Compound & Symmetry & System & Functional & Remark & Result \\
\hline
CaMgS$_2$ & - & (001)-oriented film, with a thickness of about 8 Å, orientation given in the ordered crystal's own axes & PBEsol & - & valence band maximum below the vacuum level 5.15 eV \\
tetragonal BaPtGe$_3$ & I4mm, No. 107 & - & r²SCAN & - & theoretical bandgap 0.00 eV \\
tetragonal FeCo$_4$Ni$_4$ & I4/mmm, No. 139 & (001)-oriented surface, film 6.9 angstroms in thickness & PBEsol & - & surface energy 2.85 J/m^2 \\
monoclinic Sr$_2$In$_2$O$_5$ & C2/m, No. 12 & (100)-oriented surface, film 19.2 angstroms in thickness & r2SCAN+rVV10 & - & CBM depth below vacuum 2.27 eV \\
Al2TeSe & P3m1 & Zn substituting for Al (site 2 of 4), 1 in 16 & LDA & doubtful: the moment doesn't fit the electron count, so bands are partly filled on this k-mesh & M$_{tot}$ per cell 0.533 μ_B; largest local spin magnetic moment μ$_{spin}$ 0.042 μ_B \\
triclinic Ta$_2$Pt$_3$S$_2$Se$_8$ & P-1, No. 2 & substitutional Nb on the Ta site, on 1 of 4 sublattice sites & SevenNet-0 (machine-learned potential) & doubtful: it includes the strain energy of another functional's geometry & energy of substitution 0.01 eV \\
cubic Cr$_6$RuPd & Pm-3, No. 200 & - & rMS-RPBEl & doubtful: it includes the strain energy of another functional's geometry & formation enthalpy 0.26 eV per atom \\
CsMg2Cd2As3 & Pmmm & neutral As vacancy (4-fold site), 32-atom cell, from the pure elements & PBEsol & - & ΔE$_f$ 2.03 eV \\
GaSb & - & substitutional Zr on the Ga site, on 1 of 16 sublattice sites & TASK & - & M$_{tot}$ per cell 1.001 μ_B; largest local spin magnetic moment μ$_{spin}$ 0.677 μ_B \\
fluorite-type CoSi$_2$ & Fm-3m, No. 225 & substitutional Ir on the Si site, on 1 of 32 sublattice sites & PBEsol & doubtful & energy of substitution 1.14 eV \\
orthorhombic Sr$_2$ZnO$_3$ & Immm, No. 71 & neutral vacant Zn site, supercell of 30 atoms & HSE06 & - & mean radial shift ⟨Δr⟩ of the defect's first neighbours (negative if inward) 0.202 Å; largest displacement of a host atom 0.256 Å \\
monoclinic ScZr$_4$In & C2/m, No. 12 & substitutional Hf on the Sc site, on 1 of 6 sublattice sites & r²SCAN & - & energy of substitution 0.42 eV \\
orthorhombic UVC$_2$ & Pnma, No. 62 & (100)-oriented surface, film 5.5 angstroms in thickness & PBEsol & - & average nearest-neighbor distance 2.007 Å; separation of the film's two opposite outermost atomic planes 4.275 Å; smallest interatomic separation 1.886 Å \\
Zr4NiS8 & C2/m & (100) surface, 4.2 Å film & PBEsol & - & work function φ 4.83 eV \\
monoclinic Pd$_6$Cu$_6$In$_2$Sn & C2/m, No. 12 & - & PET-MAD-S 1.6 (machine-learned potential) & - & VRH shear modulus G 29.36 GPa; Young's modulus (Voigt–Reuss–Hill average) 81.58 GPa; highest Γ-point phonon frequency of the simulation cell 200.2 cm⁻¹; energy of mixing ΔE$_{mix}$ (reference states: Pd$_2$Cu$_2$Sn and Pd$_2$Cu$_2$In, both in space group C2/m) -0.792 meV/atom; ν$_H$ 0.390; polycrystalline longitudinal sound velocity 3.970 km s⁻¹ \\
tetragonal TiRuAgAl & I-4m2, No. 119 & (100)-oriented surface, film 3.7 angstroms in thickness & HSEsol & doubtful: it includes the strain energy of another functional's geometry & surface energy 1.62 J/m^2 \\
D0a NbNi$_3$ & - & (001)-oriented surface, film 4.5 angstroms in thickness & mTASK & - & theoretical bandgap 0.00 eV \\
NaHClBr & Cm & Te substituting for Br, 1 in 9 & PBEsol+SOC & doubtful: the moment doesn't fit the electron count, so bands are partly filled on this k-mesh & M$_{tot}$ per cell 0.876 μ_B; largest local spin magnetic moment μ$_{spin}$ 0.352 μ_B; largest magnitude of the atomic orbital moment μ$_L$ 0.010 μ_B \\
Sr4Au2N & I4/mmm & - & HSE06 & doubtful: it includes the strain energy of another functional's geometry & formation enthalpy -0.56 eV per atom \\
LaPdSi & P213 & Y substituting for La, 1 in 8 & MVS & - & DOS near E$_F$ (about ±0.4 eV) 0.478 states/eV per atom \\
hexagonal La$_2$Ni$_2$GeSi & P-6m2, No. 187 & neutral vacant Ge site, 24-atom simulation cell, with respect to the elemental phases & PBEsol & - & ΔE$_f$ 2.73 eV \\
Be2CdSe3 & Fdd2 & (010) surface, 5.8 Å film & HSE06 & - & average nearest-neighbor distance 2.231 Å; separation of the film's two opposite outermost atomic planes 3.890 Å; smallest interatomic separation 2.134 Å \\
Nb & - & substitutional Pd, on 1 of 32 sublattice sites & HSE06 & - & DOS near E$_F$ (about ±0.4 eV) 1.115 states/eV per atom \\
trigonal SrPt$_2$B & P3$_2$12, No. 153 & substitutional Ga on the B site, on 1 of 9 sublattice sites & LDA & - & DOS near E$_F$ (about ±0.4 eV) 0.358 states/eV per atom \\
tetragonal RbNaO & P4/nmm, No. 129 & (100)-oriented surface, film 4.0 angstroms in thickness & r²SCAN & - & surface energy 0.23 J/m^2 \\
L12 VCo$_3$ & - & - & rev-vdW-DF2 & - & DOS near E$_F$ (about ±0.4 eV) 0.978 states/eV per atom \\
orthorhombic BaCaCdPAs & Cmc2$_1$, No. 36 & (110)-oriented surface, film 12.7 angstroms in thickness & HSE12s & - & theoretical bandgap 1.34 eV \\
triclinic Y$_6$BiAs$_2$S$_3$ & P-1, No. 2 & neutral vacant S site (site 1 of 2), supercell of 36 atoms & PBEsol & - & DOS near E$_F$ (about ±0.4 eV) 0.346 states/eV per atom \\
tetragonal MgLa$_2$Cu$_3$Zn$_4$ & P-4m2, No. 115 & neutral Cu-on-Mg antisite, 40-atom simulation cell, with respect to the elemental phases & SevenNet-0 (machine-learned potential) & - & ΔE$_f$ 0.07 eV \\
hexagonal Y$_2$Ir$_6$AlB$_3$ & P-6m2, No. 187 & - & rSCAN & - & DOS near E$_F$ (about ±0.4 eV) 0.366 states/eV per atom \\
TaSeTe & P3m1 & - & TM & doubtful: it includes the strain energy of another functional's geometry & formation enthalpy -0.59 eV per atom \\
Hf$_3$Pd$_2$NiGaAl$_2$ & - & (010)-oriented film, ~12 Å thick ({10-10} of the parent hexagonal lattice), outermost Pd replaced by Cu & PBEsol & - & work function φ 4.02 eV \\